AuCuZn2(100) slab in Pmmn, 4.4 Å film | DFT-PBEsol | WF 4.68 eV
Zr2O in Pnnm, (001) surface, 9.6 Å film | DFT-r2SCAN | WF 3.20 eV